Computed values

| formula | symmetry | method | result |
|---|---|---|---|
| KVWO₆ | P2₁2₁2₁ | r2SCAN | theoretical minimum direct energy gap 2.71 eV |
| CdGe₈S | R3m | HSE06 | theoretical minimum direct energy gap 0.46 eV |
| Sr₃Ca₂YAlSn₅O₁₈ | P3 | HSE06 | theoretical minimum direct energy gap 4.43 eV; density ρ 5.43 g/cm³; E_hull (compound itself excluded from the hull) 77 meV atom⁻¹ |
| ordered CdSe₀.₂₅S₀.₇₅ | I4̄2m | HSE06 | theoretical minimum direct energy gap 1.96 eV |
| BiHfSbO₄S | P2₁/c | HSE06 | theoretical minimum direct energy gap 2.80 eV |
| AlTi₃B₆O₁₆ | Cm | r²SCAN+U | theoretical minimum direct energy gap 1.22 eV |
| LiTaIrGa | F4̄3m | HSE06 | theoretical minimum direct energy gap 2.10 eV; theoretical SOC-corrected band gap 1.39 eV; density ρ 13.12 g/cm³; E_hull (compound itself excluded from the hull) -134 meV atom⁻¹ |
| Sn2Ge3PI | Fdd2 | HSE06 | theoretical minimum direct energy gap 0.40 eV |
| LiTiPtIn | F4̄3m | HSE06 | theoretical minimum direct energy gap 1.95 eV |
| Cu5AgAl6Si11P20Se4 | P1 | HSE06 | theoretical minimum direct energy gap 2.07 eV |
| Ba₃Ta₂Nb₄Si₄O₂₆ | Cm | HSE06 | theoretical minimum direct energy gap 4.37 eV |
| Cs₄CdGa₁₂Sb₆P₄ | R3̄ | HSE06 | theoretical minimum direct energy gap 0.23 eV |